First-principles data

With PBEsol ΔSCF on r2SCAN+rVV10 geometries, we obtain for a C atom (in C6H18N3Zr; bonded to 3 H and N; one of 6 alike) of the adsorbed product of the step Zr(NMe2)4 → Zr(NMe2)3* + NMe2* on clean TiN(100) slab (surface coverage 0.86 nm⁻²) (remark: its lab check passed, but had no case like this; the program warned about the relaxation's electronic state; the product may have lower forms; the hole is probably overscreened in this small cell) an EB(C 1s) (EF = 0, calibrated to one experimental line) of 286.40 eV. With r2SCAN on HSE06 geometries, we obtain for In on Hf's site next to Y on Hf's site in monoclinic HfO2 (space group P21/c) (charge -1, spin 1/2, about C1 symmetry, nucleus: Hf with 7 O at 2.06 to 2.16 Å, 2.1 Å from the atom with the most spin) (remark: this charge is never the stable one; the isotropic part lacks core polarization) a Hf-177 isotropic HFCC of -21.5 MHz and a ¹⁷⁷Hf anisotropic hyperfine parameter b (A∥ = a + 2b) of -0.66 MHz. Calculations on the aqueous cleavage of the Si-C bond of Si(OH)3-C6H5 (a cluster model of a low-k film, as made or after a plasma) by water (3 additional explicit water molecules, pure water, direct pathway without an adduct) with ωB97M-V/SMD//B3LYP-D4 (remark: this method missed its lab check; the change with temperature is unreliable) yield a largest free energy barrier at 80 °C measured from the reactants or any preceding minimum of 176.1 kJ/mol, a log₁₀(k_TST/s⁻¹) per bond (pure H₂O, 80 °C) of -13.2, a largest free energy barrier at 160 °C measured from the reactants or any preceding minimum of 191.3 kJ/mol and a log₁₀(k_TST/s⁻¹) per bond (pure H₂O, 160 °C) of -10.1. With r2SCAN molecular dynamics, we obtain for the recoil ejection of Cl from the surface of initially clean Al(111) with 1.2 Cl atoms added per nm² (outermost Cl atom with 1 Cl-Al bond to the surface, 4.799 eV recoil along the outward surface normal, 0.83 nm² cell, 0 K, single trajectory) (remark: the fragment may still share charge with the slab where its flight was stopped) a sphere-integrated magnetic moment on the Cl after 104.15 fs of 0.35 Bohr magnetons. Calculations on adsorbed NH3 on Rh(111) with preadsorbed O at 11.9 atoms/nm² (A = 1.01 nm²) with rev-vdW-DF2 yield a q_Bader(ads) of 0.27 e, a change in surface work function after adsorption of -0.97 eV and a highest harmonic vibrational frequency of the adsorbate of 3405 1/cm. Calculations on a complex of the F interstitial and a substitutional S impurity (F_i–S_Ge) in diamond-cubic germanium (space group No. 227) (at the measured lattice, charge +1, atom: S with 4 Ge at 2.45 to 3.00 Å, part of the defect) with r2SCAN ΔSCF (remark: such values missed their lab check, which had only other elements; one k-point can split like atoms by about 0.3 eV) yield an initial-state S 2p binding-energy shift with respect to the S_Ge defect with charge 0 of 0.67 eV. With transition-state theory on r2SCAN+rVV10, we obtain for the reaction Ta-N + NH3 → Ta-NH2 + H-N of one molecule with one Ta-N bond in Ta3N5 glass (for one 1.97 Å Ta–N bond chosen for its low-energy transition state, attacked Ta coordinated by 5 N, leaving N by 3 Ta, Ta–N–Ta angles 100° and 135° to that bond) (remark: not checked against measurements; a learned potential made the glass; other bonds change too; may be several orders of magnitude too high; the search is unsure in glasses with a metal; the attacked bond doesn't fully break; no tunnelling or back reaction) a decadic logarithm of the rate in s⁻¹, normalised per bond, with the dissolved molecules in equilibrium with 1 bar of gas at 25 °C of -1.2. With optB88-vdW//rev-vdW-DF2, we obtain for the loss of one H atom from adsorbed CH3CH2OH to the Ru(0001) surface, leaving CH2CH2OH* and H*, at a CH3 precoverage of 5.9 per nm² (A = 1.02 nm²) (remark: not checked against measurements) a reaction energy with each species adsorbed separately of -0.15 eV. Calculations on H⁺ release from aqueous [Pb(CH2N5)(H2O)4]⁺ to form dissolved [Pb(CH2N5)(OH)(H2O)3] (ligand, in any protonation state: 5-aminotetrazolate) with PBE0-D3(BJ)/SMD//B3LYP-D4 with no outer waters and a literature proton hydration energy (remark: the same calculation in ωB97M-V/SMD missed its lab check; the method's mean absolute error on like measurements is 4.1 log units) yield a pKa (25 °C) of 10.4. With HSE06 ΔSCF on r2SCAN geometries, we obtain for Y on Zr's site next to a vacancy of O in ZrSiO4 (space group I41/amd) (charge -1, atom: O with 1 Si at 1.61 Å, 1 Zr at 2.20 Å and 1 Y at 2.24 Å, 2.2 Å from the defect) (remark: such values missed their lab check) a ΔEB(O 1s) relative to the perfect crystal of -0.60 eV. With r2SCAN molecular dynamics, we obtain for a PKA on the Ga sublattice of GaN (gallium nitride) (space group No. 186) (wurtzite, PKA bonded to 4 N, 192-atom supercell at 0 K, recoil direction [-0.73 1 -0.27 -0.28], 43° from the direction to a bonded neighbor, impact parameter 1.0 Å with the N atom 3.6 Å ahead) a maximum kinetic energy of any atom other than the PKA at a recoil energy of 35.7 eV of 5.5 eV, a maximum kinetic energy of any atom other than the PKA at a recoil energy of 42.8 eV of 6.4 eV, a maximum kinetic energy of any atom other than the PKA at a recoil energy of 51.4 eV of 9.1 eV, a maximum kinetic energy of any atom other than the PKA at a recoil energy of 56.3 eV of 10.9 eV and a maximum kinetic energy of any atom other than the PKA at a recoil energy of 61.6 eV of 12.6 eV. With DD-PBE0 on HSE06 geometries, we obtain for P on Si's site next to P on Si's site in HfSiO4 (space group I41/amd) (charge +1, spin 1/2, about C1 symmetry, nucleus: Hf with 8 O at 2.10 to 2.37 Å, 3.52 Å from the atom with the most spin) (remark: this charge is never the stable one) a Voronoi spin population of the atom of 0.008 electrons. With BEEF-vdW on rescaled rev-vdW-DF2 geometries, we obtain for Cl out-diffusion at the Cu(111) surface (2.0 Cl/nm², subsurface (2.15–4.3 Å) → surface, most stable sites) (remark: not checked against measurements; a whole plane shifted sideways, so it may depend on the slab's size; metastable, as a structure with a displaced host atom lies lower; the saddle leads to a state with a displaced host atom; not the effective barrier, as the route passes a lower minimum that would trap the atom) an energy of the saddle point relative to the starting site, without zero-point energy of 0.02 eV. With PBEsol on rescaled r2SCAN geometries, we obtain for a freestanding 1.46-nm-diameter nanowire oriented along the [110] direction of PtAl2 (platinum dialuminide) (space group No. 225) (41 atoms/cell, cell formula Al27Pt14, 300 K, I ∥ wire axis) (remark: not checked against measurements) a ballistic conductance at E − EF = -0.2 eV of 9.64 G₀, a ballistic conductance at E − EF = -0.1 eV of 9.89 G₀, a ballistic conductance at E − EF = +0.1 eV of 9.46 G₀ and a ballistic conductance at E − EF = +0.2 eV of 10.9 G₀. With HSE06 hybrid DFT, we obtain for a complex of a Ca-on-Al substitution and a Ca-on-Al substitution (Ca_Al–Ca_Al) in α-aluminum oxide (space group No. 167) (charge -1, spin 1/2, about C1 symmetry, nucleus: Ca with 6 O at 2.05 to 2.40 Å, part of the defect, 2.22 Å from the atom with the most spin) (remark: the isotropic part lacks core polarization) a principal ⁴³Ca hyperfine coupling smallest in magnitude of 4.33 MHz, a principal ⁴³Ca hyperfine coupling of middle magnitude of 5.32 MHz and a Ca-43 hyperfine principal value with the largest modulus of 5.47 MHz. With r2SCAN+rVV10, we obtain for the etch step *In + *OH + HF(g) + NH3(g) → *In-F + H2O(g) + NH3(g) (HF turning OH into H2O, with NH3 as the proton's relay) on hydroxylated bixbyite In2O3(111) with 3.4 OH per nm² in bridging sites (in-plane cell area of 1.78 nm²) (remark: the saddle covers only a later part of the step; so low a frequency is only rough) a lower limit for the imaginary reaction-coordinate frequency of the activated complex of 101 1/cm. With rev-vdW-DF2, we obtain for an ordered monolayer of the carboxylic acid C12H24O2 (R-COOH → RCOO* + ½ H2, R = undecyl) on bare Ni(111) (4.81 molecules per nm², 1 per cell) (remark: not checked against measurements) an energy of reaction per attached molecule starting from the unfunctionalised substrate and the gas (negative if downhill) of -1.72 eV, an area-normalized reaction energy with respect to the uncoated substrate and the vapor (negative values favorable) of -8.3 eV/nm² and a Φ_bare of 5.36 eV. Calculations on an interfacial C dangling bond (Si₃ back-bonds) at nitrided SiO2 on polar 4H-SiC (0.9 Å into the 4H-SiC from interface 2, the C face, (000-1), of 4H-SiC against nitrided SiO2, total charge 0, reaction: C-H + H′2 → C-H′ + HH′) with RPBE + transition-state theory with a kT/h prefactor (remark: one path at one site in one model; the same calculation in HSE06 missed its lab check) yield a log10 of the ZPE-corrected forward rate constant in s⁻¹ at 125 °C of -14.7, a log10 of the ZPE-corrected forward rate constant in s⁻¹ at 400 °C of -3.2, a zero-point-corrected log10 of the reverse reaction rate in s⁻¹ at 125 °C of -14.7 and a zero-point-corrected log10 of the reverse reaction rate in s⁻¹ at 400 °C of -3.2. Calculations on a Ge-on-Zn substitution (Ge_Zn) in sphalerite (zinc sulphide) (charge 0, atom: S with 3 Zn at 2.31 to 2.32 Å and 1 Ge at 2.57 Å, 2.6 Å from the defect) with r2SCAN meta-GGA yield a QTAIM atomic charge of S in the ground state of -0.94 e and a change in S Bader charge relative to the perfect crystal of 0.01 e. With HSE06 hybrid DFT, we obtain for wurtzite Zn0.67Mg0.33O with S on 8.33% of the anion sites (stress-free, one quasi-random Zn32Mg16O44S4 cell, single domain) (remark: not checked against measurements) a piezoelectric stress constant e33 of 1.25 C/m2, a piezoelectric stress constant e31 of -0.54 C/m2, a piezoelectric stress constant e15 of -0.41 C/m2 and an effective thin-film piezoelectric coefficient e31,f of -1.13 C/m2. Calculations on dissolved Fe in W (space group Pm-3n) with r2SCAN meta-GGA (remark: this method missed its lab check on differences between solutes) yield an equilibrium Ea for diffusion via vacancies, from the ground-state site of 6.73 eV. Calculations on interstitial Zn in Al4Sb3As (space group P-43m) (an ordered alloy) with DD-RSH-CAM (remark: a further charge may be stable; a charge may not be stable; a lower state may be missing; this method missed its lab check) yield a max. stable charge state q of 2 e. Calculations on the reaction Sn* + 4 F* + 2 PEt3(g) → Sn vacancy + SnF4(PEt3)2(g) at a top Sn atom (originally bonded to 5 O and 1 F) on fluorinated rutile SnO2(110), with 9.3 F per nm² (1.29 nm² cell) with RPBE//r2SCAN+rVV10 (remark: not checked against measurements; sensitive to the slab's thickness) yield an energy of the overall reaction per atom removed of 0.97 eV. Calculations on the B_i-N_i defect pair in Mo (molybdenum) (space group No. 229) (108-site supercell, pair separation 3.66 Å, 1 common host neighbor, B coordinated by 6 Mo and N by 6 Mo) with r2SCAN meta-GGA yield a change in relaxation volume upon pair formation of -0.3 Å³, a maximum host-atom displacement of 0.45 Å, a B Bader charge of -1.00 e, a minimum B-Mo distance of 1.98 Å, a N Bader charge of -1.52 e and a minimum N-Mo distance of 1.95 Å.